| Crystal | Symmetry | System | Functional | Hole eff. mass (directional harmonic avg.) [mₑ] | Strain energy [meV/atom] | Average in-plane stress (σxx + σyy)/2 (tensile > 0) [GPa] |
|---|---|---|---|---|---|---|
| AlGa4As5 | I-4, no. 82 | +1% biaxial strain parallel to (001) | SCAN | 0.134 | 1.618 | 1.190 |